Crystal & Space group & System & Method & Remark & IP [eV] \\
\hline
MgCd2STe2 & Cm & (010) surface, 8.8 Å film & r2SCAN+D3(BJ)-ATM & - & 6.0 \\
ZrTe2 & C2/m & (010) surface, 3.9 Å film & optB88-vdW & - & 5.1 \\
CsMgTlTe$_2$ & C2/m & (010) face, 9.4 Å thin film & HSEsol & - & 4.7 \\
YAgOSe & R$\bar{3}$m & (11$\bar{2}$0) face, 3.9 Å thin film & GGA-PBEsol & - & 5.2 \\
ZnAs2 & P43212 & (001) surface, 14.5 Å film & SCAN+rVV10 & - & 5.0 \\
Ca$_2$NbN$_3$ & C2/c & (001) face, 5.3 Å thin film & GGA-PBEsol & - & 3.5 \\
In2AlN3 & I-4m2 & (100) surface, 8.4 Å film & HSE & - & 5.8 \\
Hg$_2$Zn$_3$Se$_4$Te & R3m & (010) face, 6.3 Å thin film & MS-B86bl & - & 5.4 \\
KO & Cmce & (110) surface, 4.8 Å film & HISS & - & 3.6 \\
LiLuS$_2$ & I4$_1$/amd & (101) face, 9.5 Å thin film & WC & - & 5.8 \\
K$_2$CdSnS$_4$ & I$\bar{4}$ & (100) face, 14.5 Å thin film & HSE & - & 6.4 \\
CaSn$_2$O$_3$ & Pnma & 2D sheet, N = 2 layers & r2SCAN+D3(BJ) & - & 5.1 \\
HfMoO$_4$ & I4$_1$/amd & (110) face, 7.0 Å thin film & HISS & - & 5.5 \\
MgZn$_2$SSe$_2$ & P3m1 & (11$\bar{2}$0) face, 8.0 Å thin film & HSEsol & - & 6.6 \\
Rb$_2$ZrCl$_2$I$_4$ & C2/m & (001) face, 19.2 Å thin film & r2SCAN+rVV10 & - & 5.8 \\
LiYS$_2$ & I4$_1$/amd & (110) face, 9.5 Å thin film & HSE & - & 5.4 \\
NiSiSe & - & (100) film, about 8 Å thick & GGA-PBEsol & - & 4.7 \\
SrTe & P63/mmc & (10-10) surface, 11.9 Å film & GGA-PBEsol & - & 5.1 \\
In$_4$TeSe$_2$S & - & 2D sheet & GGA-PBEsol & doubtful & 5.7 \\
InGaN$_2$ & - & (100)-oriented film, approximately 8 Å in thickness, {11-20}-oriented in the parent hexagonal frame, yttrium in place of the outermost indium & GGA-PBEsol & - & 4.0 \\
HgZnSe$_2$ & Cm & (010) face, 6.2 Å thin film & r2SCAN+rVV10 & - & 5.7 \\
cotunnite (lead chloride) & Pnma & (110) face, 5.4 Å thin film & GGA-PBEsol & - & 6.9 \\
AcAt3 & P63/m & (0001) surface, 9.8 Å film & sX-LDA & - & 6.5 \\
BaYNO & Pca2$_1$ & (100) face, 7.1 Å thin film & GGA-PBEsol & - & 2.6 \\
KScSe2 & P-3m1 & (11-20) surface, 13.7 Å film & LAK & - & 4.7 \\
indium monosulfide (InS) & - & 2D sheet & PBE0@PBE & - & 7.2 \\
wolframite-type gallium niobate & - & (001) face, 12.4 Å thin film & r²SCAN & - & 7.1 \\
BeZnS$_2$ & - & (11$\bar{2}$0)-oriented film, ~7 Å slab cut parallel to {110} of the cubic parent structure, with Se occupying the outermost S sites & r2SCAN+rVV10 & - & 6.5 \\
Mg$_2$ZnO$_3$ & - & (001)-oriented film, ~13 Å slab cut parallel to {100} of the cubic parent structure, with Cd occupying the outermost Zn sites & GGA-PBEsol & - & 3.2 \\
Ra$_2$GeO$_4$ & I4/mmm & (001) face, 13.3 Å thin film & HSE & - & 3.6 \\
Ba$_4$PBiO & I4mm & (100) face, 5.1 Å thin film & GGA-PBEsol & - & 2.0 \\
In$_2$Si$_2$TeS$_5$ & - & 2D sheet & HSEsol & doubtful & 6.7 \\